First-principles data

Q: What does r2SCAN+rVV10 give for the ligand transfer F* + SiHCl(CH3)2 → Cl* + SiHF(CH3)2, which hands Cl to a top Al atom (originally bonded to 3 O and 3 F) on fluorine-passivated α-Al2O3(0001) with 15.3 fluorine atoms per nm² (1.37 nm² supercell) (remark: a surface atom is also pulled from its site; the product has a lower form)?
A: The length of the newly formed Cl-Al bond in the product is 2.05 Å.

Q: What does r2SCAN+rVV10 give for the ligand transfer F* + SiCl2(CH3)2 → Cl* + SiFCl(CH3)2, which hands Cl to the added Al atom (originally bonded to 5 F) on (01-12) face of α-AlF3 after addition of one AlF3 formula unit (1.92 nm² supercell)?
A: The length of the newly formed Cl-Al bond in the product is 2.06 Å.